First-principles data

When ZrCuGeAs (space group P4/nmm, no. 129) is calculated with r²SCAN, the volume per atom is 17 Å³ per atom.

We ran r²SCAN+rVV10, against HSE06's band edges on interstitial H in TbSb3Te6 (space group P21/m) (remark: 4f levels left out) and found that its defect donor level below the conduction band edge is 0.37 eV, its acceptor ionization energy is 0.32 eV and its distance of the deepest charge transition level from the closer band edge is 0.32 eV.